At the r2SCAN+D4 level, smirnite (Bi₂O₂(TeO₃)) shows an exfoliation energy of 35.4 meV/Å².
At the hybrid DFT (HSE06) level, Ga₂Al₄O₉ (C2/m) shows a calculated least direct gap of 5.61 eV and a calculated band gap with spin-orbit coupling of 5.51 eV.
According to r2SCAN+rVV10, Ca2MgCu2 (C2/c) has a shear modulus of 19 GPa and a Young's modulus of 50 GPa.
At the DFT (r2SCAN) level, GdAuIn (P6̄2m) shows a largest atomic moment of 7.13 μB, a magnetisation of 0.00 T, a size of the spin polarisation at Fermi level of 0.00 % and a lead of parallel spins over the best other order of -6 meV per magnetic atom.